Calculated properties

Q: What does HSE06-D3(BJ)//r2SCAN+rVV10 with a ωB97M-V cluster correction give for the reaction N-H* + SiHMe(OEt)2 → N-SiHMe(OEt)* + EtOH (first ligand exchange) on (0001) surface of β-Si3N4 covered with NH2 (6.0 nm⁻²) and NH (6.0 nm⁻²) (1.50 nm² supercell) (remark: not checked against measurements)?
A: The adsorption energy before reaction (negative if bound) is -0.74 eV, the reaction energy (from the separated reactants to the separated products) is -0.03 eV, the reaction energy (from the separated reactants to the adsorbed products, before desorption) is -0.18 eV and the desorption energy of the gaseous product is 0.16 eV.

Task: estimate the r2SCAN+rVV10 result for the reaction GaCH3(g) + H* → GaH(CH3)* (insertion in a surface bond) at a surface Ge atom on H-covered Ge(111) (1.25 nm² cell) (remark: not checked against measurements).
Answer: adsorption energy before reaction (negative if bound) -0.32 eV and reaction energy (from the separated reactants to the product) -1.52 eV

Task: estimate the HSE06-D3(BJ)//r2SCAN+rVV10 with a ωB97M-V cluster correction result for the etch step (*O)SiF3 + Cl(g) → *O• + SiClF3(g) (Cl• breaking the last Si-O back bond, from the Si side; once the site has reacted with 2 HF) on a-SiO2 surface, F surface density 4.1 nm⁻² (starting geometry around one Si atom: Si-F bonds of 1.56, 1.57 and 1.57 Å, Si-O bond of 1.60 Å, in a cell of 1.45 nm²) (remark: not checked against measurements; one patch of a glass that a learned potential made; one site of one small amorphous model; the surface is metastable, as it has a lower form; without the halogen atom's spin-orbit coupling).
Answer: adsorption energy before reaction (negative if bound) -0.20 eV, reaction energy (from the separated reactants to the separated products) 1.62 eV and reaction energy (from the separated reactants to the adsorbed products, before desorption) 1.07 eV

Task: estimate the r2SCAN+rVV10 result for the etch step (*Si)(*SiH)2SiI + HI(g) → (*SiH)2SiI2 + *SiH (HI breaking the Si-Si back bond) on Si(110):H (1 H per top Si) (1.25 nm² surface cell) (remark: not checked against measurements).
Answer: adsorption energy before reaction (negative if bound) -0.20 eV and reaction energy (from the separated reactants to the product) -0.30 eV

Q: What does RPBE//r2SCAN+rVV10 give for the ligand transfer O* + SOCl2 → O-SOCl* + Cl*, which hands Cl to a top La atom (originally bonded to 6 O) on clean (0001) face of hexagonal-phase La2O3 (1.20 nm² surface cell) (remark: not checked against measurements)?
A: The adsorption energy before reaction (negative if bound) is 0.03 eV and the reaction energy (from the separated reactants to the product) is -1.12 eV.

Task: estimate the rev-vdW-DF2//r2SCAN+rVV10 result for the reaction NH3 → NH2* + H* (dissociative adsorption) on bare β-Ga2O3(010) (1.37 nm² cell) (remark: not checked against measurements).
Answer: adsorption energy before reaction (negative if bound) -1.82 eV, reaction energy (from the separated reactants to the product) -2.26 eV and reaction energy (from the separated reactants to the product, at the best site found) -2.55 eV

Q: What does r2SCAN+rVV10 give for the reaction N2H4(g) → NH2* + NH2* (dissociative adsorption; NH2 goes to the Ga atom and NH2 to the N atom) at two bonded surface atoms (bare Ga and bare N) on clean (10-10) surface of GaN (1.32 nm² surface cell) (remark: not checked against measurements)?
A: The adsorption energy before reaction (negative if bound) is -2.18 eV and the reaction energy (from the separated reactants to the product) is -2.03 eV.

Task: estimate the RPBE//r2SCAN+rVV10 result for the reaction O-H* + SiMe2(OMe)2 → O-SiMe2(OMe)* + MeOH (first ligand exchange) on hydroxylated α-Al2O3(0001) surface with 15.3 nm⁻² of bridging OH (1.37 nm² supercell) (remark: not checked against measurements).
Answer: adsorption energy before reaction (negative if bound) 0.22 eV, reaction energy (from the separated reactants to the separated products) 0.77 eV, reaction energy (from the separated reactants to the separated products, at the best site found) 0.62 eV, reaction energy (from the separated reactants to the adsorbed products, before desorption) 0.55 eV and desorption energy of the gaseous product 0.22 eV